Simulation summary

the reaction SiH3N(CH3)2* → N(CH3)2* + SiH3* on Si-terminated C54-TiSi2(111) precovered with 4.4 CH3CH(CH3)O per nm², 1.36 nm² cell; optB88-vdW//rev-vdW-DF2 (remark: the same calculation in rev-vdW-DF2 missed its lab check on clean surfaces' barriers; the layer has a lower arrangement that the search missed; the surface itself rearranges; counts from the reactant's rearranged layer; the top may be too high, as its layer is in a higher form than the reactant's; the search may have missed a lower arrangement of the layer; it binds differently on the clean surface; the clean surface's value is doubtful); difference in gas-referenced transition-state energy between the covered and clean surfaces (covered − clean): 3.24 eV
the reaction Ir(cyclo[C(CH2)CHCHCHCH])* → Ir* + cyclo[C(CH2)CHCHCHCH]* on Ir(211) precovered with 3.7 O per nm², 1.09 nm² cell; optB88-vdW//rev-vdW-DF2 (remark: the same calculation in rev-vdW-DF2 missed its lab check on clean surfaces' barriers; the barrier may be far too high, as the path may not begin at the reactant's lowest pose; the layer rearranges into a higher form than its reference, and a lower one may exist; the clean surface was searched harder than the layer; DFT didn't follow the whole path; it binds differently on the clean surface); difference in gas-referenced transition-state energy between the covered and clean surfaces (covered − clean): 1.64 eV
reaction Rh(C2H4)2(Cp)* → Rh(C2H4)(Cp)* + C2H4* on Rh(111) precovered with 12.7 H per nm², periodic surface cell of 1.57 square nanometres; RPBE//rev-vdW-DF2 (remark: only an estimate, as no saddle converged); difference in gas-referenced transition-state energy between the covered and clean surfaces (covered − clean): -0.20 eV
Cl loss from SiCl3OH* to give SiCl2OH* and Cl* on the Si-terminated (110) facet of Mo3Si already carrying 11.8 O adatoms per nm², periodic surface cell of 1.35 square nanometres; RPBE//rev-vdW-DF2 (remark: the layer has a lower arrangement that the search missed; the surface itself rearranges; the clean surface's value is doubtful); difference in gas-referenced transition-state energy between the covered and clean surfaces (covered − clean): 0.82 eV
Si2Cl6* → SiCl2SiCl3* + Cl* step on Co/Si-terminated CoSi(100) carrying 2.6 preadsorbed N,N'-dimethylacetamidinate (Me-amd) ligands per nm², 1.56 nm² cell, Me-amd: N,N'-dimethylacetamidinate; r2SCAN+rVV10//rev-vdW-DF2 (remark: the same calculation in rev-vdW-DF2 missed its lab check on clean surfaces' barriers; the saddle has no imaginary mode on a rigid slab; the slab's lower magnetic state isn't used; the clean surface's cell may differ in width); difference in gas-referenced transition-state energy between the covered and clean surfaces (covered − clean): 0.34 eV
reaction CO2* → CO* + O* on Mo(321) precovered with 9.0 CO per nm², periodic surface cell of 1.11 square nanometres; RPBE//rev-vdW-DF2 (remark: the layer has a lower arrangement that the search missed; the barrier may be far too high, as the path may not begin at the reactant's lowest pose; the layer rearranges into a higher form than its reference, and a lower one may exist; the search may have missed a lower arrangement of the layer); difference in gas-referenced transition-state energy between the covered and clean surfaces (covered − clean): 1.07 eV
the reaction AlH3(N(CH3)3)* → AlH2(N(CH3)3)* + H* on Al-terminated Al3Ta(110) precovered with 3.6 N(CH3)2 per nm², 1.4 nm² cell; optB88-vdW//rev-vdW-DF2 (remark: the same calculation in rev-vdW-DF2 missed its lab check on clean surfaces' barriers; the layer rearranges into a higher form than its reference, and a lower one may exist; only an estimate, as no saddle converged; it binds differently on the clean surface; the clean surface's value is doubtful); difference in gas-referenced transition-state energy between the covered and clean surfaces (covered − clean): 0.75 eV
elementary step SiH4(ads) + Br(ads) → SiH3(ads) + HBr(ads) on tetragonal MoSi2(112) (Si termination) precovered with 6.5 Br nm⁻², periodic surface cell of 1.24 square nanometres; r2SCAN+rVV10//rev-vdW-DF2 (remark: the same calculation in rev-vdW-DF2 missed its lab check on clean surfaces' barriers; the layer has a lower arrangement that the search missed; the surface itself rearranges; the layer rearranges into a higher form than its reference, and a lower one may exist); difference in gas-referenced transition-state energy between the covered and clean surfaces (covered − clean): 1.35 eV
the reaction HBr* → Br* + H* on Si-terminated NbSi2(10-12) precovered with 6.5 Br per nm², 1.53 nm² cell; rev-vdW-DF2 (remark: this method missed its lab check on clean surfaces' barriers; the surface itself rearranges; the clean surface's value is doubtful); difference in gas-referenced transition-state energy between the covered and clean surfaces (covered − clean): 0.56 eV
RhCl(CO)2* → Rh(CO)2* + Cl* elementary reaction on Si-terminated MnP-type RhSi ((011) facet, axes b < a < c) with an Rh precoverage of 20.2 per nm², periodic surface cell of 1.58 square nanometres; r2SCAN+rVV10//rev-vdW-DF2 (remark: the same calculation in rev-vdW-DF2 missed its lab check on clean surfaces' barriers; the surface itself rearranges; the clean surface's value is doubtful); difference in gas-referenced transition-state energy between the covered and clean surfaces (covered − clean): -1.75 eV
reaction H2* + Cl* → HCl* + H* on Si-terminated CoSi2(111) precovered with 9.9 Cl per nm², periodic surface cell of 1.12 square nanometres; RPBE//rev-vdW-DF2 (remark: the layer has a lower arrangement that the search missed; the barrier may be too high, as the path starts above the reactants' lowest state; may include a further rebuilding of the surface; it binds differently on the clean surface); difference in gas-referenced transition-state energy between the covered and clean surfaces (covered − clean): 2.30 eV
reaction Ru(hfac)2(CO)2* → Ru(CF3C(O)CC(CF3)O)(hfac)(CO)2* + H* on Ru(0001) precovered with 13.2 Al per nm², 1.59 nm² cell, hfac: hexafluoroacetylacetonate; RPBE//rev-vdW-DF2 (remark: the barrier may be too high, as the path starts above the reactants' lowest state; the surface itself rearranges; the layer rearranges into a higher form than its reference, and a lower one may exist; the search may have missed a lower arrangement of the layer; the clean surface was searched harder than the layer); difference in gas-referenced transition-state energy between the covered and clean surfaces (covered − clean): -0.20 eV